Simulation summary

Calculations on an F atom (in F5Mo; bonded to Mo; F-Mo 1.87 Å) of reacted MoF6 (split into F5Mo (on O) and F (on Hf)) on aminated monoclinic HfO2(001), with 3.8 bridging NH2 and 3.8 bridging OH per nm² (coverage 0.95 per nm²) with HSE06 ΔSCF on r²SCAN+rVV10 geometries (remark: its lab check passed, but had no case like this; the surface is metastable, as it has a lower form; other products may be lower; less sure, as electrons probably drifted into a level that the hole pulls down) yield a core-level F 1s binding energy (from the vacuum level of the adsorbate-free surface, calibrated to one measured line) of 688.72 eV.